bare (0001)-oriented cobalt surface, surface Co atom (bonded to 9 Co, and to F of the adsorbate; 0.2 Å above the adsorbate-free surface's top heavy atom; one of 6 alike) beside reacted MoF6 (split into F5Mo (on Co) and F (on Co)), θ = 1.19 nm⁻² / PBEsol ΔSCF on r2SCAN+rVV10 geometries (remark: its lab check passed, but had no case like this; other products may be lower; about the mean of a spin-split line) / core-level Co 2p3/2 binding-energy shift (relative to the substrate's own line) -0.23 eV